Simulation summary

| Crystal | Case | Method | Remark | Arrhenius activation energy of molecular desorption at 250 °C [eV] | log10 of the first-order rate constant for molecular desorption in s⁻¹ at 150 °C | log10 of the first-order rate constant for molecular desorption in s⁻¹ at 250 °C |
|---|---|---|---|---|---|---|
| model SiOCH: methylated a-SiO2, 2.8 Si-CH3 nm⁻², 1.4 OH nm⁻² | Co(CO)3(NO) adsorbed, cell footprint 1.45 nm² | transition-state theory on ωB97M-V//r²SCAN+rVV10 | not checked against measurements; its electronic state is in doubt; one patch of a glass that a learned potential made; the slab may have a lower form | 0.43 | 11.8 | 12.8 |